{"formula": "La4Pt2Au", "sg": "C2/c", "xc": "DFT (r2SCAN)", "density ρ [g/cc]": 9.47, "energy above the convex hull of competing phases [meV/atom]": 23, "atomization energy per atom [eV atom⁻¹]": 5.35, "density of states at the Fermi energy [per eV per atom]": 1.07}
{"formula": "RbAlSn", "sg": "P4/nmm", "xc": "phonons alone in PBEsol, at 300 K", "300 K mean free path of conduction electrons [nm]": 8.7}
{"formula": "Sc7Zr3Si6", "sg": "P-62m", "xc": "r²SCAN, from the Fermi surface", "⟨ħω_p⟩ [eV]": 1.28}
{"formula": "TlCuZrSe3", "sg": "Cmcm", "xc": "DFT (r2SCAN)", "density ρ [g/cc]": 6.84, "energy above the convex hull of competing phases [meV/atom]": -19, "atomization energy per atom [eV atom⁻¹]": 4.24}
{"formula": "LuYAg2", "sg": "Fm-3m", "xc": "DFT (r2SCAN)", "computed bandgap energy [eV]": 0.0}
{"formula": "BaAl2Te4", "sg": "P4/nbm", "xc": "r²SCAN+rVV10, with polar phonons by Feynman's polaron", "mp* (large electron polaron) [m_e]": 0.363}
{"formula": "Cd2SnSe3", "sg": "R3m", "xc": "a calculation of effective masses (r²SCAN on LDA's structure, without spin-orbit coupling)", "smallest principal value of the conduction-band effective mass tensor [m_e]": 0.15, "effective electron mass mn* in the direction of largest mass [m_e]": 0.72, "electron DOS mass [m_e]": 0.24, "vertical energy gap from the conduction band edge to the next band up [eV]": 1.06, "minimum interband spacing to the next-higher band over near-edge electron states [eV]": 0.99, "⟨mh*⟩ [m_e]": 0.64}
{"formula": "Li2MnP2", "sg": "I-42d", "xc": "DFT (r2SCAN)", "mean atomic volume [Å³/atom]": 18}
{"formula": "Li2MgIn3", "sg": "Pmma", "xc": "DFT (r2SCAN)", "density ρ [g/cc]": 5.05, "energy above the convex hull of competing phases [meV/atom]": 27, "atomization energy per atom [eV atom⁻¹]": 2.28, "density of states at the Fermi energy [per eV per atom]": 0.32}
{"formula": "ReAlSi", "sg": "Imm2", "xc": "DFT (r2SCAN)", "smallest principal value of the conduction-band effective mass tensor [m_e]": 0.40, "effective electron mass mn* in the direction of largest mass [m_e]": 0.76, "electron DOS mass [m_e]": 1.06, "vertical energy gap from the conduction band edge to the next band up [eV]": 1.79, "minimum interband spacing to the next-higher band over near-edge electron states [eV]": 0.66, "hole effective mass in the lightest direction [m_e]": 0.19}
{"formula": "cadmium tin phosphide chalcopyrite", "xc": "DFT (r2SCAN)", "electron DOS mass [m_e]": 0.08, "smallest principal value of the conduction-band effective mass tensor [m_e]": 0.08, "effective electron mass mn* in the direction of largest mass [m_e]": 0.08, "vertical energy gap from the conduction band edge to the next band up [eV]": 1.01, "DOS effective mass md* for holes [m_e]": 0.48, "hole effective mass in the lightest direction [m_e]": 0.32, "expt.": "electron mass 0.036 m_e (chalcopyrite, 300 K)"}
{"formula": "Ba6CdSn3Nb2O18", "sg": "I4/m", "xc": "DFT (r2SCAN)", "net magnetization [μB/atom]": 0.0}